First-principles data

HISS gives the (100) surface of TiMoVO6 [P42nm] (7.0 Å film) a magnetic moment of 0.26 μB/atom.

DFT-r2SCAN gives RbTlLiMnH<sub>6</sub> [P3m1, no. 156] a magnetic moment of 0.20 μB/atom.

DFT-r2SCAN gives tetragonal MnRh<sub>2</sub>Sb (100) (8.2 Å thick film) a magnetic moment of 1.15 μB/atom.

DFT-PBEsol gives the (100) surface of GdOCl [P4/nmm] (5.8 Å film) a magnetic moment of 2.33 μB/atom.